1. SnPt₁₇La₂₇ in #1, (011) surface plane: r2SCAN E_surf 0.81 J/m^2
2. ZnCa₁₇Sr₉O₂₇ in #160, (112̄0) surface plane: r2SCAN E_surf 1.44 J/m^2
3. TiRh2Be in Fm-3m, (331) surface: r2SCAN E_surf 2.78 J/m^2
4. Ba₂Si₅N₈ in #31, (001) surface plane: r2SCAN (remark: may be polar) E_surf 2.02 J/m^2
5. Ru₃LuB₂ in #191, (101̄0) surface plane: r2SCAN E_surf 2.34 J/m^2
6. 1T-MoS₂ in #164, (011̄1) surface plane: r²SCAN+rVV10 (remark: perhaps lowered by a distortion) E_surf 0.30 J/m^2
7. InZnAgTe₃ in #20, (310) surface plane: r2SCAN E_surf 0.29 J/m^2
8. TaTe₄ in #124, (210) surface plane: r2SCAN E_surf 0.14 J/m^2
9. epsilon1-Cu3Ge in Pmmn, (001) surface: r2SCAN E_surf 1.04 J/m^2
10. CuCd2InSe4 in Cm, (110) surface: r²SCAN+rVV10 E_surf 0.50 J/m^2
11. Na3LaO3 in Pm-3m, (310) surface: r²SCAN+rVV10 E_surf 0.83 J/m^2
12. PdMgLa in #189, (202̄1) surface plane: r2SCAN E_surf 0.98 J/m^2
13. Pt₂MnSc in #139, (301) surface plane: r2SCAN E_surf 1.58 J/m^2
14. ZnGa in Cmcm, (061) surface: r2SCAN E_surf 0.57 J/m^2
15. Fe₃MnZr₂ in #194, (0001) surface plane: r2SCAN E_surf 2.19 J/m^2
16. Zr₅NiBa₂₄O₃₆ in #147, (101̄0) surface plane, ISPIN = 1: r2SCAN E_surf 0.81 J/m^2
17. Cu₅Ge₂ in #63, (151) surface plane: r2SCAN E_surf 1.08 J/m^2
18. Pt₈SrBa₇Te₈O₄₈ in #149, (101̄1) surface plane: r2SCAN (remark: may be polar) E_surf 1.06 J/m^2
19. In4SnSe8 in R3m, (11-20) surface: r²SCAN+rVV10 E_surf 0.44 J/m^2
20. Ho₂Ba₃O₅Cl₂ in #139, (001) surface plane: r2SCAN E_surf 0.17 J/m^2
21. Cu₃Pt₂Tb in #191, (101̄0) surface plane: r2SCAN E_surf 1.69 J/m^2
22. Al₈In₃ScSb₁₂ in #1, (100) surface plane: r2SCAN E_surf 0.65 J/m^2
23. Al₄FeMn₃ in #123, (103) surface plane: r2SCAN E_surf 1.71 J/m^2
24. Ga2Se3 in P-3m1, (11-22) surface: r²SCAN+rVV10 (remark: perhaps lowered by a distortion) E_surf 0.21 J/m^2
25. ZrBiO₄ in #2, (001) surface plane: r²SCAN+rVV10 E_surf 1.11 J/m^2
26. ZnBa₂O₃ in #15, (101̄) surface plane: r2SCAN E_surf 0.62 J/m^2
27. MoTiN₂ in #194, (101̄1) surface plane: r2SCAN E_surf 2.30 J/m^2
28. Y6Cu2Ag in P-62m, (10-10) surface: r²SCAN+rVV10 E_surf 1.30 J/m^2
29. NiCu₆Dy₂Ba₄O₁₅ in #38, (001) surface plane: r2SCAN E_surf 0.81 J/m^2
30. CuScS2 in Pnma, (001) surface: r2SCAN E_surf 0.58 J/m^2
31. rhombohedral FeBiO₃, (011̄2) surface plane: r2SCAN E_surf 0.69 J/m^2
32. KAg2In3 in P6/mmm, (11-20) surface: r2SCAN E_surf 0.47 J/m^2